First-principles data

crystal & symmetry & theory & enthalpy of mixing ΔH$_{mix}$ from the Pm$\bar{3}$m end members LiCu$_3$ and LiNi$_3$ [meV atom⁻¹] & Poisson's ratio (Voigt–Reuss–Hill average) & longitudinal acoustic velocity (polycrystalline average) [km s⁻¹] & polycrystalline transverse sound velocity [km s⁻¹] & elastic-constant Debye temperature T$_D$ [K] \\
\hline
Ni$_5$CuLi$_2$ & I4/mmm & DFT-PBEsol & 11.95 & 0.322 & 5.480 & 2.808 & 427.7 \\